First-principles data

| crystal | symmetry | system | functional | remark | result | measured |
|---|---|---|---|---|---|---|
| orthorhombic Al2GaB2N5 | Imm2 | substitutional silicon on the gallium site, 1 in every 5 substituted | DFT-HSE06 | doubtful: the cells may differ in a second way, such as a distortion that only some of them made, so their differences needn't come from the stated change | calculated widest DOS gap near the Fermi level EF 3.868 eV | - |
| In7As2Sb5 | P1 | S substituting for As (site 2 of 2), 1 in 4 | PBEsol+D3(BJ) | doubtful: it includes the strain energy of another functional's geometry | ΔE_sub -0.44 eV | - |
| hexagonal Sc5Si3 | P6_3/mcm | - | DFT (LDA) | - | density of electronic states g(E) within roughly 0.4 eV on either side of the Fermi level 0.710 states/eV per atom | - |
| rock-salt ZnO | Fm-3m | Ca substituting for Zn, 3.7% Ca | EV93 | - | calculated widest DOS gap near the Fermi level EF 1.244 eV; calculated energy gap between occupied and unoccupied states 1.244 eV | undoped ZnO (wurtzite, P63mc): band gap = 3.4 eV (300 K) |